LaPrZn₆Si₄ in P6/mmm, no. 191, (0001) in-plane biaxial strain of +1.2% / PET-OMat-S (machine-learned potential) / energy difference ΔE with respect to the unstrained lattice 2.173 meV atom⁻¹ / half-trace of the in-plane stress tensor (compression negative) 1.562 GPa
InAlAsSb in R3m, no. 160, strained +2.25% in shear between [0001] and [112̄0] / PET-OMAD-S (machine-learned potential) / energy difference ΔE with respect to the unstrained lattice 0.962 meV atom⁻¹ / shear stress 0.484 GPa
SiSn in P6₃mc, no. 186, uniaxially strained by -1% along [11̄00] / DFT (PBE) / energy difference ΔE with respect to the unstrained lattice 0.884 meV atom⁻¹ / stress along the uniaxial loading direction (positive for tension) -1.006 GPa
YScInN₃ in P3m1, no. 156, -3% strain along [0001], no Poisson relaxation / PET-OMAD-S (machine-learned potential) / energy difference ΔE with respect to the unstrained lattice 11.85 meV atom⁻¹ / stress along the uniaxial loading direction (positive for tension) -9.949 GPa
Ba₂SrTi₃O₉ in P4mm, no. 99, (001) in-plane biaxial strain of +0.8% / PET-OMat-S+D3(BJ) (machine-learned potential) / energy difference ΔE with respect to the unstrained lattice 1.436 meV atom⁻¹ / half-trace of the in-plane stress tensor (compression negative) 2.268 GPa
HfZr₃N₄ in P4/mmm, no. 123, (001) in-plane biaxial strain of +2.4% / DFT-LDA (remark: doubtful: it includes the strain energy of another functional's geometry) / energy difference ΔE with respect to the unstrained lattice 53.78 meV atom⁻¹
FeCoPtNi in Pmmm, -1.6% uniaxial strain along [001] / EAM (force field) / energy difference ΔE with respect to the unstrained lattice 0.619 meV atom⁻¹ / stress along the uniaxial loading direction (positive for tension) -0.981 GPa
InGaN₂ in Cm, no. 8, -4.5% strain along [001], no Poisson relaxation / PET-MAD-S 1.6 (machine-learned potential) / energy difference ΔE with respect to the unstrained lattice 23.54 meV atom⁻¹ / stress along the uniaxial loading direction (positive for tension) -12.84 GPa
zinc-blende CdS, uniaxially strained by +2% along [001] / Stillinger-Weber (force field) / energy difference ΔE with respect to the unstrained lattice 2.720 meV atom⁻¹ / stress along the uniaxial loading direction (positive for tension) 1.762 GPa
AgAl in P6̄m2, no. 187, (0001) in-plane biaxial strain of -2% / TPSS (remark: doubtful) / energy difference ΔE with respect to the unstrained lattice 6.361 meV atom⁻¹
Cu3Al in Pmmn, +1% biaxial strain in the (010) plane / PET-OMat-S (machine-learned potential) / energy difference ΔE with respect to the unstrained lattice 1.574 meV atom⁻¹ / half-trace of the in-plane stress tensor (compression negative) 2.113 GPa
Zr₃AlN in Cmcm, no. 63, (001) in-plane biaxial strain of -1% / SevenNet-0 (machine-learned potential) / energy difference ΔE with respect to the unstrained lattice 2.156 meV atom⁻¹ / half-trace of the in-plane stress tensor (compression negative) -1.976 GPa
Ca5Ge3H in I4/mcm, +6.75% shear strain between [100] and [001] / r2SCAN+D3(BJ) / energy difference ΔE with respect to the unstrained lattice 11.45 meV atom⁻¹ / shear stress 2.392 GPa
nevskite (BiSe), (0001) in-plane biaxial strain of -1.6% / PET-MAD-S 1.6+D3(BJ) (machine-learned potential) / energy difference ΔE with respect to the unstrained lattice 2.843 meV atom⁻¹ / half-trace of the in-plane stress tensor (compression negative) -0.966 GPa
GeSi2 in Imm2, +1.6% biaxial strain in the (001) plane / DFT (PBEsol) / energy difference ΔE with respect to the unstrained lattice 4.958 meV atom⁻¹ / half-trace of the in-plane stress tensor (compression negative) 2.379 GPa
Na3Sb in Pmm2, +1.6% uniaxial strain along [010] / DFT (PBEsol) / energy difference ΔE with respect to the unstrained lattice 0.727 meV atom⁻¹ / stress along the uniaxial loading direction (positive for tension) 0.582 GPa
In₂SeS in P6̄m2, no. 187, (0001) in-plane biaxial strain of +2% / SevenNet-l3i5+D3(BJ) (machine-learned potential) / energy difference ΔE with respect to the unstrained lattice 6.192 meV atom⁻¹ / half-trace of the in-plane stress tensor (compression negative) 1.712 GPa
rock-salt TaC in Fm-3m, +2.25% biaxial strain in the (110) plane / DFT (PBEsol) (remark: doubtful) / energy difference ΔE with respect to the unstrained lattice 21.65 meV atom⁻¹
rhombohedral Sb, uniaxially strained by -2.25% along [11̄00] / WC / energy difference ΔE with respect to the unstrained lattice 3.021 meV atom⁻¹ / stress along the uniaxial loading direction (positive for tension) -1.440 GPa
Cu₂InGaO₄ in P2/m, no. 10, uniaxially strained by -1% along [100] / revPBE+D3(BJ) / energy difference ΔE with respect to the unstrained lattice 0.625 meV atom⁻¹ / stress along the uniaxial loading direction (positive for tension) -1.598 GPa
Pb4Se3Te in C2/m, +1.5% biaxial strain in the (100) plane / GFN1-xTB (tight binding) / energy difference ΔE with respect to the unstrained lattice 3.137 meV atom⁻¹ / half-trace of the in-plane stress tensor (compression negative) 1.235 GPa
Ge2SiN4 in I-42d, -1.5% biaxial strain in the (100) plane / r2SCAN meta-GGA / energy difference ΔE with respect to the unstrained lattice 4.739 meV atom⁻¹ / half-trace of the in-plane stress tensor (compression negative) -4.560 GPa
CaBi2Pb in P4/mmm, +1% uniaxial strain along [100], other dimensions held / SevenNet-l3i5 (machine-learned potential) / energy difference ΔE with respect to the unstrained lattice 0.408 meV atom⁻¹ / stress along the uniaxial loading direction (positive for tension) 0.411 GPa
HfSSe, isolated sheet, -0.5% in-plane biaxial strain / r2SCAN meta-GGA / energy difference ΔE with respect to the unstrained lattice 0.739 meV atom⁻¹ / mean normal membrane stress (tension positive) -0.501 N/m
Mo3IrO8 in R-3, -2.4% biaxial strain in the (0001) plane, other dimensions held / PET-OMat-S (machine-learned potential) / energy difference ΔE with respect to the unstrained lattice 22.48 meV atom⁻¹ / half-trace of the in-plane stress tensor (compression negative) -15.24 GPa
HfSi₂O₆ in C222, no. 21, uniaxially strained by +2% along [010] / MACE-MPA-0+D3(BJ) (machine-learned potential) / energy difference ΔE with respect to the unstrained lattice 1.482 meV atom⁻¹ / stress along the uniaxial loading direction (positive for tension) 1.462 GPa
HfZr₃Se₈ in P3̄m1, no. 164, (0001) in-plane biaxial strain of -0.8% / PET-OMat-S+D3(BJ) (machine-learned potential) / energy difference ΔE with respect to the unstrained lattice 1.246 meV atom⁻¹ / half-trace of the in-plane stress tensor (compression negative) -1.060 GPa
Cd₆TeS₃Se₂ in Cm, no. 8, (001) in-plane biaxial strain of +1% / Stillinger-Weber (force field) / energy difference ΔE with respect to the unstrained lattice 1.749 meV atom⁻¹ / half-trace of the in-plane stress tensor (compression negative) 1.022 GPa
SnO₂ in P3₁21, no. 152, (101̄0) in-plane biaxial strain of -0.5% / DFT (PBEsol) / energy difference ΔE with respect to the unstrained lattice 0.037 meV atom⁻¹ / half-trace of the in-plane stress tensor (compression negative) -0.066 GPa
In3Ga2As5 in R3m, +1.6% biaxial strain in the (11-20) plane, other dimensions held / DFT (PBEsol) / energy difference ΔE with respect to the unstrained lattice 5.474 meV atom⁻¹ / half-trace of the in-plane stress tensor (compression negative) 2.113 GPa
Ga7AlN8 in Cm, -0.5% uniaxial strain along [010] / GFN1-xTB (tight binding) / energy difference ΔE with respect to the unstrained lattice 0.144 meV atom⁻¹ / stress along the uniaxial loading direction (positive for tension) -0.718 GPa
SnGeSi₄N₈ in Pm, no. 6, (001) in-plane biaxial strain of +1.6% / PET-OMAD-S (machine-learned potential) / energy difference ΔE with respect to the unstrained lattice 5.628 meV atom⁻¹ / half-trace of the in-plane stress tensor (compression negative) 4.794 GPa